Computed values

compound, case, method, remark, minimum N–Rh separation [Å], Bader charge of the N solute [e], dilation normal to the GB plane relative to the clean GB [Å]
N at the Σ3(111)[1-10] coherent twin boundary in fcc Rh, "interstitial, 3.2 solute atoms per nm²", DFT-r2SCAN, the solute's site lies off the boundary plane, 1.99, -0.90, 0.17